{"compound": "hexagonal InPdY(11-21) slab", "space_group": "P-62m, hexagonal", "method": "DFT (r2SCAN)", "Ead of O using r²SCAN [eV]": -2.407}
{"compound": "hexagonal In3Rh2Y3(11-21) slab", "space_group": "P-62m, hexagonal", "method": "DFT (r2SCAN)", "Ead of O using r²SCAN [eV]": -1.827}
{"compound": "rhombohedral TiHfCN(10-14) slab", "space_group": "R3m, rhombohedral", "method": "DFT (r2SCAN)", "Ead of O using r²SCAN [eV]": -0.332}
{"compound": "orthorhombic AlTa", "space_group": "Cmmm, orthorhombic", "method": "DFT (r2SCAN)", "Ead of O using r²SCAN [eV]": -2.398}
{"compound": "orthorhombic NiMn2(2 1 0) slab", "space_group": "Pnma, orthorhombic", "method": "DFT (r2SCAN)", "Ead of O using r²SCAN [eV]": -1.447}
{"compound": "monoclinic Ta2Hf2C3", "space_group": "C2/m, monoclinic", "method": "DFT (r2SCAN)", "remark": "−3.52 eV on another face", "Ead of O using r²SCAN [eV]": -2.403}
{"compound": "monoclinic Nb6C5(1 3 1) slab", "space_group": "C2/m, monoclinic", "method": "DFT (r2SCAN)", "Ead of O using r²SCAN [eV]": -1.552}
{"compound": "orthorhombic IrMo3Ta4(0 0 1) slab", "space_group": "Pmmm, orthorhombic", "method": "DFT (r2SCAN)", "Ead of O using r²SCAN [eV]": -2.343}
{"compound": "tetragonal Ga4Co3Fe(1 1 0) slab", "space_group": "P4/mmm, tetragonal", "method": "DFT (r2SCAN)", "Ead of O using r²SCAN [eV]": -0.17, "Ead of N using r²SCAN [eV]": -0.01, "difference in adsorption energies (N minus O) at the r²SCAN level [eV]": 0.156}
{"compound": "orthorhombic Au3Ag13(1 1 1) slab", "space_group": "Amm2, orthorhombic", "method": "DFT (r2SCAN)", "Ead of O using r²SCAN [eV]": 1.848, "DFT-r2SCAN OOH adsorption energy [eV]": 3.83, "r2SCAN adsorption energy of O relative to that of OOH [eV]": -1.98}
{"compound": "tetragonal Ir4Ru(1 2 1) slab", "space_group": "I4/m, tetragonal", "system": "slab: large", "method": "DFT (r2SCAN)", "Ead of O using r²SCAN [eV]": 0.38}
{"compound": "keithconnite (Pd20Te7)", "method": "DFT (r2SCAN)", "remark": "+1.80 eV on another face", "Ead of O using r²SCAN [eV]": 1.59}
{"compound": "ThSi2-type YSi2", "space_group": "I41/amd", "system": "(105) surface, slab: large", "method": "DFT (r2SCAN)", "Ead of O using r²SCAN [eV]": -1.22}
{"compound": "RuIr7", "space_group": "Fm-3m", "system": "(111) surface", "method": "DFT (r2SCAN)", "Ead of O using r²SCAN [eV]": 0.33, "DFT-r2SCAN CO adsorption energy [eV]": -2.15, "r2SCAN adsorption energy of O relative to that of CO [eV]": 2.478}
{"compound": "orthorhombic Ni5CaSi3", "space_group": "Cmcm, orthorhombic", "method": "DFT (r2SCAN)", "Ead of O using r²SCAN [eV]": -1.10}
{"compound": "SrCu2Sb2", "space_group": "P4/nmm", "system": "(112) surface", "method": "DFT (r2SCAN)", "Ead of O using r²SCAN [eV]": 0.55, "DFT-r2SCAN OOH adsorption energy [eV]": 2.49, "r2SCAN adsorption energy of O relative to that of OOH [eV]": -1.94}